formula; case; functional; remark; result
bare (100) face of MgO; "surface O atom (bonded to Mg, and to C of the adsorbate; 2.2 Å above the adsorbate-free surface's top heavy atom) beside reacted hexafluorobutadiene (split into C4F5 (on Mg and O) and F (on Mg)), coverage 0.71 per nm²"; r²SCAN ΔSCF on r²SCAN+rVV10 geometries; "its lab check passed, but had no case like this; other products may be lower"; "core-level O 1s binding energy (from the vacuum level of the adsorbate-free surface, calibrated to one measured line) 536.21 eV; core-level O 1s binding-energy shift (relative to the substrate's own line) 2.34 eV; initial-state part of the O 1s shift (relative to the substrate's own line) 1.75 eV; final-state (screening) part of the O 1s shift (relative to the substrate's own line) 0.59 eV"
OH-terminated amorphous SiO2 (4.1 OH nm⁻²); "band of the Si-O stretch of OH bonded to Si (mixed with the Si-O stretch of O bonded to Hf and Si; one mode per cell) at the reacting site before the step O-H* + (O)2HfCl2* → (O)3HfCl* + HCl (earlier: HfCl4 binds at O-H and loses Cl as HCl, then the grafted group loses Cl as HCl to another O-H), 1.5 nm² cell"; GGA-PBEsol; "such values missed their lab check in r2SCAN+rVV10; one small patch, and a learned potential made the glass"; harmonic wavenumber 989 cm-1
m-ZrO2; nearest-neighbor Ta_Zr–Vac_O pair, charge 0, spin 1/2, on the O site with 4 Zr at a mean 2.21 Å, about C1 symmetry, nucleus: Zr with 7 O at 2.04 to 2.27 Å, 3.58 Å from the atom with the most spin; r²SCAN on HSE06 geometries; not checked against measurements; quadrupole coupling eQVzz/h of ⁹¹Zr -21.9 MHz
bare β-Si3N4 (0001) surface; "C atom (in CH3; bonded to 3 H, and to Si of the surface) of reacted SiMe3(NHSiMe3) (split into C5H16NSi2 (on N and Si) and CH3 (on Si)), coverage 0.67 per nm²"; PBEsol ΔSCF on r²SCAN+rVV10 geometries; "not checked against measurements; the surface is metastable, as it has a lower form; other products may be lower"; core-level C 1s binding-energy shift (relative to C bonded to 3 H and Si in gaseous SiMe3(NHSiMe3)) -0.53 eV
reaction of Hf(OH)F2–OHf(OH)3 (model compound for HfO2) with HF and the H3O⁺ ion that cleaves the Hf–O linkage in water; 3 further explicit waters, etchant at 1 mol/L, its parts already together, an alternative to the lowest path found, a path on which the metal first binds the new group; r²SCAN-D4/SMD//B3LYP-D4; "this method missed its lab check; a structure keeps a stray imaginary mode; the metal has fewer neighbors than in many solids, so may react far more easily than its film; the metal may hold too few waters; ωB97M-V's barriers on metals are below measured ones; forms with a further bridge, which can be much lower, were left out"; Gibbs energy barrier at 25 °C (largest rise from the reactants or any minimum reached first) 58.6 kJ/mol
Cu(Me-amd) + OH → Cu(CH3NC(CH3)NCH2) + H2O in the gas phase; Me-amd: N,N'-dimethylacetamidinate; ωB97X-D3(BJ); -; "C-H distance (reacting bond in the first reactant) 1.10 Å; C-H Mayer bond order (reacting bond in the first reactant) 0.97; Hirshfeld charge on the Cu in the first reactant 0.38 e; Hirshfeld charge on the C at the reaction site in the first reactant -0.08 e"
Si–N bond cleavage in the silicon nitride cluster model Si(NH2)(OH)2-NH2 by HF with HCl in aqueous solution; 3 further explicit waters, etchant at 1 mol/L, its parts already together, associative path; ωB97M-V/C-PCM//B3LYP-D4; "this method missed its lab check; the change with temperature is unreliable; ωB97M-V's Si-N barriers are far below those from measured etch rates"; log10 of the Eyring rate per bond in s⁻¹ (80 °C, 1 mol/L of preassociated etchant) 6.9
parallel bilayer WSi2N4, AbBcBbA BcCaCcB → AbBcBbA CaAbAaC sliding; at +2% biaxial strain, sites lettered from the bottom, anions in capitals; rev-vdW-DF2; "not checked against measurements; this method probably binds layers somewhat too strongly"; "interlayer binding energy 23.42 meV/Å²; sliding barrier 13.69 meV per unit cell; sliding barrier per area 1.796 meV/Å²"
H interstitial in amorphous InGaZnO4; mean over 4 sites with 1 In + 1 Ga around the site; HSE; "a learned potential made the glass; not checked against measurements; in r2SCAN it would probably ionise first at some sites; a larger cell would probably lower r2SCAN's barrier at most sites"; lowest single-hop barrier (charge -1, from H on metal to a hydroxyl) 1.18 eV
amorphous In-Ga mixed oxide with a molar In-to-Ga ratio of 1:2; "H atom (neighbours Ga at 1.65 Å (which has 5 O), Ga at 1.87 Å (5 O); nearest O at 2.40 and 2.52 Å) at interstitial H (charge -1; as H on metal; nearest metals Ga at 1.7 Å, Ga at 1.9 Å, In at 3.3 Å, Ga at 3.4 Å and Ga at 3.4 Å)"; HSE06 on r²SCAN geometries; "such values missed their lab check, which had only other elements; a learned potential made the glass; usually not the lowest form at this charge"; "quadrupole coupling C_Q of ²H 0.062 MHz; field-gradient asymmetry η 0.41"
interstitial F atom at the Σ11 (113)[1-10] symmetric tilt boundary of fluorite-structured CoSi2; one solute atom per 0.94 nm²; r²SCAN; "not checked against measurements; it's nearly two separate defects in one place"; segregation energy from its most stable form, which pushes one Co off its site into an interstice, in bulk CoSi2 (negative if bound) (most stable site) -1.76 eV
amorphous In-Zn oxide (In:Zn = 2:1); "In atom (bonded to 5 O; to 6 O without the defect; 2.60 Å from the defect) at an O vacancy (charge +2; the missing O was bonded to 3 In and 1 Zn; nearest metals Zn at 2.0 Å, In at 2.4 Å, In at 2.5 Å, In at 2.6 Å and In at 3.3 Å)"; HSE06 on r²SCAN geometries; "such values missed their lab check, which had only other elements; a learned potential made the glass"; quadrupole coupling C_Q of ¹¹⁵In 388 MHz